Mg-doped Ru(0001)/bcc Ta(110) coincidence interface, A = 0.76 nm² per solute, coincidence lattice of 6:5 surface meshes, azimuthal rotation 19.5°, Ta strained by 0.2% and -1.8% by r²SCAN (remark: not checked against measurements; an idealized interface, with no sites tried inside the Ta; the conductor would break within itself first) → free-surface segregation energy from a substitutional site in bulk Ru (negative if bound) (solute on the Ru fracture surface) -1.71 eV